Na₃W₂Mo₂O₁₂ in P4/mmm; r2SCAN meta-GGA; magnetic moment 0.00 Bohr magnetons per atom
K₂HfS₃ in Pnma; r2SCAN meta-GGA; magnetic moment 0.00 Bohr magnetons per atom